{"formula": "trigonal Zn6PtCa2", "sg": "P-3m1", "xc": "r²SCAN", "shear modulus [GPa]": 19.5, "Young's modulus [GPa]": 53.9, "Poisson ratio": 0.38, "density [g/cm³]": 6.89, "hydrostatic bulk modulus [GPa]": 74.7, "universal anisotropy index": 7.8}
{"formula": "tetragonal AuPtPd2", "sg": "P4/mmm", "xc": "r²SCAN", "shear modulus [GPa]": 53.2, "Young's modulus [GPa]": 146, "Poisson ratio": 0.37, "density [g/cm³]": 16.1, "hydrostatic bulk modulus [GPa]": 193, "universal anisotropy index": 0.79}
{"formula": "tetragonal Sn4PtRh", "sg": "P4/mmm", "xc": "r²SCAN", "shear modulus [GPa]": 36.7, "Young's modulus [GPa]": 99.1, "Poisson ratio": 0.35, "density [g/cm³]": 9.78, "hydrostatic bulk modulus [GPa]": 110, "universal anisotropy index": 0.01}
{"formula": "tetragonal CoScC2", "sg": "P4/nmm", "xc": "r²SCAN", "shear modulus [GPa]": 115, "Young's modulus [GPa]": 292, "Poisson ratio": 0.27, "density [g/cm³]": 5.31, "hydrostatic bulk modulus [GPa]": 216, "universal anisotropy index": 0.60}